Computed values

r2SCAN gives InFeAg₂O₄ (C2/m) a bulk elastic modulus of 136 GPa.
PET-OMat-S+D3(BJ) (machine-learned potential) gives Sr₂Ba₂SbBr₅ (Immm) a bulk elastic modulus of 23 GPa.
HSE06 predicts that SnInPt₂ (P4/mmm) has a bulk elastic modulus of 148 GPa.
SevenNet-l3i5 (machine-learned potential) predicts that AlZn₃Pt₄ (I4/mmm) has a bulk elastic modulus of 182 GPa.
r2SCAN gives AgScS₂ (P-42₁m) a bulk elastic modulus of 76 GPa.
PBEsol predicts that zinc(II) selenide (Fm-3m) has a bulk elastic modulus of 84 GPa. When ZnSe (zincblende, F-43m) is measured, the bulk modulus is 62.4 GPa.
PET-MAD-S 1.6 (machine-learned potential) predicts that MgFr₂Te₂ (Ibam) has a bulk elastic modulus of 13 GPa.
PBEsol gives KAlS2 (I-42d) a bulk elastic modulus of 33 GPa.
HSE06 predicts that PtCo (Pmma) (remark: not the ground state) has a bulk elastic modulus of 177 GPa.
MACE-MPA-0 (machine-learned potential) predicts that ordered Mg₀.₇₅Zn₀.₂₅ZrRh (I4mm) has a bulk elastic modulus of 92 GPa.
r2SCAN predicts that Y₃SeP₂ (Immm) has a bulk elastic modulus of 89 GPa.
PBEsol predicts that PbSnCaTe₃ (Imm2) has a bulk elastic modulus of 44 GPa.
PET-OMAD-S (machine-learned potential) predicts that half-Heusler IrTiAs has a bulk elastic modulus of 154 GPa.
MACE-MPA-0 (machine-learned potential) gives ZnMnIn₂F₆ (Fm-3m) a bulk elastic modulus of 67 GPa.
PBEsol predicts that ZnAgAsO₄ (I-4) has a bulk elastic modulus of 46 GPa.
HSE06+D3(BJ) predicts that Ti₃TeSe₅ (P31m) has a bulk elastic modulus of 43 GPa.
PET-OMAD-S (machine-learned potential) predicts that V2NSb (P63/mmc) has a bulk elastic modulus of 161 GPa.
HSE06 predicts that Al₂GaCu₂ (P-3m1) has a bulk elastic modulus of 98 GPa.
PBEsol gives Al2SbBi (I-42d) a bulk elastic modulus of 48 GPa.
PET-OMAD-S (machine-learned potential) predicts that InGa₃AsBi₃ (R3m) has a bulk elastic modulus of 41 GPa.
optB88-vdW gives ScAg2Zn (Fm-3m) a bulk elastic modulus of 101 GPa.
SevenNet-l3i5 (machine-learned potential) gives ordered In₀.₅Ga₀.₅P₀.₂₅Sb₀.₇₅ (Cm) a bulk elastic modulus of 39 GPa.
PBEsol predicts that RhNiLa₂Ge₆ (Amm2) has a bulk elastic modulus of 106 GPa.
PBEsol predicts that AlCu₂Pt (P2/m) has a bulk elastic modulus of 182 GPa.